Formula	Space group	Case	Method	Remark	Result
β-Si₃N₄(0001) with 6.0 NH₂/nm² and 6.0 NH/nm²	-	band of the antisymmetric N-C stretch of CH3 bonded to N (mixed with the rock of CH3 bonded to N; one mode per cell) at the reacting site after the step N-H* + HfCp(NMe2)3 → N-Hf(C5H5)(NMe2)2* + HNMe2, simulation cell of 1.5 nm²	rev-vdW-DF2	such values missed their lab check in r2SCAN+rVV10; the product may have lower forms	harmonic wavenumber 1137 cm-1
SiN(CH3)2 adsorbed on Co/Si-terminated CoSi(100)	-	-	rev-vdW-DF2	this method missed its lab check	formation energy (against CH4(g), NH3(g), SiH4(g) and H2(g)) 0.65 eV
the reaction CH3CH2C(O)CCHC* + O* → CH3CHC(O)CCHC* + OH* on Mo(110)	-	-	RPBE//rev-vdW-DF2	-	activation barrier from the separately adsorbed reactants 1.36 eV
atomic oxygen adsorbed as a layer on Co(0001)	-	A = 0.85 nm²	r2SCAN+rVV10//rev-vdW-DF2	not checked against measurements; its magnetic state may differ from rev-vdW-DF2's	mean formation energy per adsorbate (16.5 per nm², against O2(g)) -1.93 eV
Ia-3 phase of In₂O₃ in which scandium substitutes for 6.25% of the indium atoms (1.9×10²¹ dopants per cm³)	-	ordered neutral dopants, site CN = 6 (O neighbors), undoped-host lattice (r2SCAN), site sym. 2, w/o SOC	r²SCAN	not checked against measurements; another form is close in energy, and other methods may prefer it	shift of the valence band edge on doping (aligned at the host's cores) -0.001 eV; spectral weight kept by the valence band edge 92 %; share of the valence band edge on Sc 0.2 %; shift of the conduction band edge on doping (aligned at the host's cores) 0.195 eV; spectral weight kept by the conduction band edge 96 %; share of the conduction band edge on Sc 1.2 %
Si-terminated MoSi₂(101̄1) slab (hexagonal bulk structure) with CH₃C(CH₂)CH₃ adsorbed	-	-	r2SCAN+rVV10//rev-vdW-DF2	the same calculation in rev-vdW-DF2 missed its lab check	adsorption energy (negative if bound) -1.53 eV; formation energy (against CH4(g) and H2(g)) 2.17 eV
product complex of the gas-phase reaction Zr(N(CH3)2)4 + HOSiH2OSiH2OH → Zr(OSiH2OSiH2OH)(N(CH3)2)3 + HN(CH3)2	-	singlet; path: proton relay through the neighboring OH; second reactant: a molecular model of a pair of neighbouring silanols; surface modeled: silica	ωB97X-D3(BJ)	-	Zr-N distance (bond that the reaction breaks) 2.51 Å; Zr-N Mayer bond order (bond that the reaction breaks) 0.28; H-O distance (bond that the reaction breaks) 3.66 Å; H-O Mayer bond order (bond that the reaction breaks) 0.00; Zr-O distance (bond that the reaction forms) 2.04 Å; Zr-O Mayer bond order (bond that the reaction forms) 0.74
surface-hydroxylated m-HfO₂(1̄11) (2.3 OH_t and 2.3 OH_br per nm²)	-	surface Hf atom (bonded to 7 O; 1.6 Å below the adsorbate-free surface's top heavy atom) beside intact adsorbed NMe3, adsorbate coverage of 0.76 per nm²	PBEsol ΔSCF on r2SCAN+rVV10 geometries	its lab check passed, but had no case like this; less sure for a transition metal in a compound	core-level Hf 4f7/2 binding-energy shift (relative to the substrate's own line) 0.29 eV
CuCl in its bulk form	F-43m	etch reaction CuCl(s) + CH3COOH(g) → Cu(CH3COO)(g) + HCl(g)	HSE06-D3(BJ)//r2SCAN+rVV10	only r2SCAN+rVV10 has a lab check's verdict	overall reaction energy per atom removed 3.36 eV
IrCl₂Br⁻(g) → IrCl₂(g) + Br⁻(g)	-	-	ωB97M-V//ωB97X-D3(BJ)	not checked against measurements; a ground state's spin is unsure	dissociation energy at 0 K 2.11 eV
gaseous V(NMe2)3⁺	-	cation of: tris(dimethylamido)vanadium	ωB97M-V//ωB97X-D3(BJ)	-	ground-state spin multiplicity 2
splitting of surface-bound NHNH into surface-bound NHN and one hydrogen adatom on the (001) face of beta-Mo₂N terminated by molybdenum and nitrogen	-	-	rev-vdW-DF2	-	N-H distance in the transition state (breaking bond) 1.53 Å; magnitude of the transition state's imaginary frequency (rigid slab) 1135 cm-1; net Bader charge on the adsorbate in the transition state -1.11 e; zero-point correction to the forward barrier -0.18 eV